Simulation summary

Task: estimate the DFT-PBEsol result for FeSi2 (space group Cmce).
Answer: effective mass of electrons 5.36 mₑ

In the lab, GaN (F-43m) shows an electron mass of 0.15 m_e (zincblende, band edge).
Q: What does GLLB-SC give for zinc blende gallium(III) nitride (space group F-43m, No. 216)?
A: The effective mass of electrons is 0.18 mₑ.

Q: What does DFT (LDA) give for InAlB2N4 (space group P3m1, No. 156)?
A: The effective mass of electrons is 0.42 mₑ.

Task: estimate the GAM result for In2CN2O2 (space group P6_3/mmc, No. 194).
Answer: effective mass of electrons 0.40 mₑ

Task: estimate the DFT-PBEsol result for perovskite lanthanum lutetium oxide (biaxial ε∥ = -1.2%, (100) plane).
Answer: effective mass of electrons 1.83 mₑ

Q: What does MS2 give for SrSnHf2O6 (space group P4/mmm, No. 123) (remark: doubtful)?
A: The effective mass of electrons is 0.82 mₑ.

Task: estimate the GFN1-xTB (tight binding) result for WSe2 (tungsten diselenide) (space group P-6m2, No. 187) (under an applied pressure of 1 GPa).
Answer: effective mass of electrons 0.57 mₑ

Task: estimate the HSE06+D3 result for C6H18SSi2 (space group C2/c) (at 2 GPa).
Answer: effective mass of electrons 0.54 mₑ

Task: estimate the DFT (r2SCAN) result for Ta2SnO6 (space group C2/c, No. 15) ((010) plane strained biaxially by -4.5%, remaining dimensions unchanged) (remark: doubtful).
Answer: effective mass of electrons 1.65 mₑ

Task: estimate the DFT (r2SCAN) result for K2Au2HfTe4 (space group C222, No. 21) (remark: doubtful).
Answer: effective mass of electrons 0.39 mₑ

Q: What does optB86b-vdW give for C6H8N2O2 (space group P2_1/c, No. 14) (under an applied pressure of 8 GPa)?
A: The effective mass of electrons is 2.09 mₑ.

Q: What does v2-sregTM give for Fr3KBr4 (space group Cmmm, No. 65) (-3% strain applied along the [010] axis)?
A: The effective mass of electrons is 0.36 mₑ.

Task: estimate the hybrid DFT (HSE06) result for InAl3As2P2 (space group P3m1) (-1% uniaxial strain along [11-20]).
Answer: effective mass of electrons 0.35 mₑ

Task: estimate the r2SCAN+rVV10 result for C4Cl3CoO4Pb (space group R3).
Answer: effective mass of electrons 2.13 mₑ

Q: What does r2SCAN+D3(BJ) give for C3H5N9 (space group P-1, No. 2)?
A: The effective mass of electrons is 2.34 mₑ.

Task: estimate the DFT (r2SCAN) result for Mg2LaZnAs3 (space group P63/mmc).
Answer: effective mass of electrons 0.45 mₑ

Task: estimate the DFT (r2SCAN) result for PbCdSeTe (space group P-4m2).
Answer: effective mass of electrons 0.29 mₑ

Task: estimate the hybrid DFT (HSE06) result for oxide argyrodite Li6PO5Br (biaxial ε∥ = +1.5%, (001) plane).
Answer: effective mass of electrons 0.54 mₑ

Q: What does TASK give for CaGe2Te3 (space group Immm, No. 71) (remark: doubtful)?
A: The effective mass of electrons is 0.11 mₑ.

Task: estimate the hybrid DFT (HSE06) result for Rb2TaNbO6 (space group Imm2, No. 44) ([010], [100] shear strain component = +2.25%).
Answer: effective mass of electrons 0.56 mₑ

Task: estimate the r2SCAN+rVV10 result for Lu2S3 (space group R-3m) (-1% biaxial strain in the (0001) plane).
Answer: effective mass of electrons 0.58 mₑ

Q: What does hybrid DFT (HSE06) give for PbZnSTe (space group I-4m2)?
A: The effective mass of electrons is 0.22 mₑ.

Q: What does r2SCAN+D4 give for C10H16N2S2 (space group P-1, No. 2) (under an applied pressure of 1 GPa) (remark: doubtful)?
A: The effective mass of electrons is 2.36 mₑ.

Task: estimate the DFT (r2SCAN) result for VOBr3 (space group Aem2, No. 39) (remark: doubtful).
Answer: effective mass of electrons 3.19 mₑ